First-principles data

Q: What does DFT (PBEsol) give for Al2 Cu2 Ni3 Rh1 (Fmm2, No. 42)?
A: The energy of formation is -0.27 eV per atom.

Q: What does r2SCAN meta-GGA give for substitutional Al on the Sn site (Al_Sn) in Si3 Sn1 (P3m1, No. 156) (1 of 9 replaced)?
A: The lattice constant a is 3.998 Å, the lattice constant c is 6.696 Å, the mean distance from the doped site to its 4 nearest neighbours is 2.432 Å and the change in volume per atom is -1.249 %.

Q: What does DFT-LDA give for La1 Ni1 Si1(110) surface (I41md, No. 109) (4.4 Å thick)?
A: The density of states within about 0.2 eV of the Fermi level is 0.877 states/eV per atom.

Q: What does SCAN give for Hf1 O8 Ti1 W2 (Pmmm, No. 47) (remark: doubtful: it includes the strain energy of another functional's geometry)?
A: The energy of formation is -2.68 eV per atom.